Computed values

wurtzite beryllium oxide (P6_3mc), H interstitial adjacent to a Be monovacancy (H_i–V_Be), charge state -1 by r²SCAN -> 2-atom average of the Be net atomic charge (Bader) at 2.8 Å from the defect center 1.72 e, 2-atom average of the Be net atomic charge (Bader) at 2.9 Å from the defect center 1.72 e
indium nitride (P6_3mc), beryllium on the indium site at the (10-10) inversion domain boundary (IDB*), charge state -1 by r²SCAN -> QTAIM charge of Be in the site adjacent to the fault plane 1.74 e, nearest-neighbour distance of Be at the site closest to the fault plane 1.831 angstrom, Bader charge of Be far from the fault 1.74 e, shortest interatomic distance to Be at a site far from the fault 1.857 angstrom
ruthenium (P6_3/mmc), Be substituting for Ru at the unstable stacking fault for 1/3[-12-10] slip on (10-10) by r²SCAN -> QTAIM charge of Be in the site adjacent to the fault plane 1.37 e, nearest-neighbour distance of Be at the site closest to the fault plane 2.576 angstrom, Bader charge of Be far from the fault 1.41 e, shortest interatomic distance to Be at a site far from the fault 2.627 angstrom, relaxation volume Ω_rel in the bulk-like region distant from the fault -2.9 Å³